First-principles data

In2SeS (R3m), sheet, 1 layer
functional: HSE06@PBE
theoretical smallest direct gap: 2.591 eV

Y2O3 (yttrium oxide) (R-3c), (0001) surface, 10.1 Å thin film
functional: HSE06@PBE
theoretical smallest direct gap: 3.933 eV
experimental value: bulk Y2O3 (Ia-3): band gap 5.6 eV (approximate)

BaCl2, (110) film, about 10 Å thick, with Pb for the outermost Ba
functional: WC
theoretical smallest direct gap: 3.739 eV

Mg2CdZnO4 (magnesium cadmium zinc oxide) (P3m1), (11-20) surface, 6.6 Å thin film
functional: PBE0@PBE
theoretical smallest direct gap: 4.049 eV

rock-salt LiH, (110) surface, 5.7 Å thin film
functional: HSE
theoretical smallest direct gap: 4.418 eV

ordered Sc0.5In0.5N (C2/m)
functional: HSEsol
theoretical smallest direct gap: 2.572 eV

SnF2 (P41212)
functional: GGA-PBE
theoretical smallest direct gap: 3.861 eV

WSeTe (Pnma)
functional: DFT-LDA
theoretical smallest direct gap: 0.883 eV